Simulation summary

At the r²SCAN level, diopside (calcium magnesium metasilicate) [No. 15] shows a mass per unit volume of 3.27 g/cm³ and an E_coh of 6.21 eV per atom. Measurements on it find a density of 3.3 g/cm³ (diopside, monoclinic).

According to r²SCAN, full-Heusler GaZrNi2 has a magnetic moment of 0.00 μB per atom.